With r2SCAN meta-GGA, we obtain for oxygen-vacancy–nitrogen complex near the interface of an amorphous HfO<sub>2</sub> film on amorphous In<sub>3</sub>GaZn<sub>2</sub>O<sub>8</sub> (0.5 Å into the amorphous In3GaZn2O8 from interface 2) (remark: one site in one model; not checked against measurements) a binding energy E<sub>b</sub> referenced to an isolated N atom, positive for a bound state, with the defect charge unchanged at 0 of 4.40 eV. Calculations on C on O's site next to N on O's site in monoclinic HfO2 (space group P21/c) (in its lowest form at each charge) with DD-r2SCAN (remark: its two charges lie on unlike sites or axes; not checked against measurements) yield a (1+/2+) double donor level above the valence band of 3.73 eV, a pressure dependence of the (+2/+1) level above E<sub>V</sub>, d(E<sub>T</sub> − E<sub>V</sub>)/dP of 1 meV/GPa and a shift per unit pressure of the (+2/+1) trap depth measured from the conduction band edge, E<sub>C</sub> − E<sub>T</sub> of 7 meV/GPa. Calculations on the gas-phase dissociative electron attachment e⁻ + TiCpH2 → TiH2⁻ + Cp with r2SCAN-D4//ωB97X-D3(BJ) (remark: not checked against measurements; a ground state's spin is unsure) yield a thermochemical threshold E<sub>th</sub>(0 K) of 3.34 eV. With LAK + Boltzmann transport with a constant mean free path, we obtain for B2 ScCu (space group Pm-3m) (r2SCAN structure) (remark: not checked against measurements) a three-axis average of the transverse orbital MR at a field-mean free path product of 100 T nm of 0.88 %, a three-axis average of the transverse orbital MR at a field-mean free path product of 1000 T nm of 19 %, an ordinary (orbital) longitudinal magnetoresistance averaged over three axes at a field–mean-free-path product of 100 T nm of 0.30 % and an ordinary (orbital) longitudinal magnetoresistance averaged over three axes at a field–mean-free-path product of 1000 T nm of 6.1 %.